Calculated properties

## monoclinic ordered W0.5Mo0.5S2 (space group Pm)
PBE+D3(BJ) results
remark: without LO-TO splitting
highest zone-center phonon frequency: 452 cm-1

## TaVS5 (space group I4mm)
PET-MAD-S 1.6 (machine-learned potential) results
lowest optical phonon at the zone centre (negative if imaginary): -88.43 cm⁻¹

## NbW2MoSi8 (space group P2/m), -0.5% biaxial strain in the (010) plane
PET-OMAD-S (machine-learned potential) results
volume: 13.5 Å³/atom

## CsCl-type cobalt aluminide, biaxially strained by +0.5% in the (001) plane
PBE results
density of states within about 0.2 eV of the Fermi level: 0.448 states/eV per atom
mean Fermi velocity: 3.100 10⁵ m/s
energy relative to the unstrained cell: 0.557 meV/atom
mean in-plane stress, positive in tension: 1.569 GPa